optB86b-vdW on r²SCAN geometries gives Cr solute in NbN in No. 187 (element-rich limits at μi = μi(pure element) or where a vacancy formation energy reaches zero, other compounds neglected) (remark: the same calculation in r2SCAN missed its lab check) an equilibrium activation energy Q for diffusion via Nb vacancies in the Nb-rich limit, measured from its lowest-energy site of 6.59 eV and an equilibrium activation energy for diffusion by the Nb vacancy mechanism, relative to its most stable site (N-rich limit) of 3.92 eV.
r²SCAN molecular dynamics predicts that one impact of a neutral 25 eV Ar atom on α-quartz SiO2(0001) (9.7 geminal silanols per nm²) with 6.3 OH per nm² replaced by F (normal incidence, impact line 0.42 Å from a top F atom and 1.70 Å from a H atom 0.1 Å below the top, slab at 0 K) (remark: one trajectory, not a mean) has an Ar projectile depth at deepest penetration (from the topmost host atom, positive downward) of 0.27 Å, a smallest projectile–F internuclear distance during the collision of 1.57 Å, a smallest projectile–H internuclear distance during the collision of 1.95 Å, a smallest projectile–O internuclear distance during the collision of 2.24 Å and a smallest projectile–Si internuclear distance during the collision of 2.51 Å.
rev-vdW-DF2 gives the dissociation of adsorbed N2O into NO* and N* on Ru(0001) bearing 1.3 2,4-dimethylpentadienyl per nm² (1.59 nm² cell, dmpd: 2,4-dimethylpentadienyl) (remark: this method missed its lab check on clean surfaces' barriers; the clean surface's value is doubtful; the clean surface's cell may differ in width) a transition-state destabilization relative to the clean surface, both energies referenced to the gas (positive = less stable) of -0.13 eV.
optB88-vdW//rev-vdW-DF2 gives SiHCl3 on Si-terminated NbSi2(10-12) with 9.1 Cl atoms per nm² preadsorbed (surface cell area 1.53 nm²) (remark: the same calculation in rev-vdW-DF2 missed its lab check on clean surfaces; the surface itself rearranges; the layer rearranges into a lower form than its reference; an adsorbed state may be short-lived; the layer has a lower arrangement that the search missed; the search may have missed a lower arrangement of the layer; may include a further rebuilding of the surface) a chemisorption or physisorption energy (negative if bound) of -0.49 eV and a change in E_ads with respect to the pristine surface (positive = less strongly bound) of 0.01 eV.